Simulation summary

formula  system  method  shortest Rh-Al distance (adsorbate Rh, surface Al) [Å]  shortest adsorbate-surface Rh-Rh bond length [Å]  shortest Cl-Rh distance (adsorbate Cl, surface Rh) [Å]  Rh–Cl bond length in the adsorbate [Å]
RhCl on Al/Rh-terminated RhAl(110) with 4.9 preadsorbed I atoms/nm²  slab cell with a surface area of 1.01 nm²  rev-vdW-DF2  2.35  2.75  2.48  2.34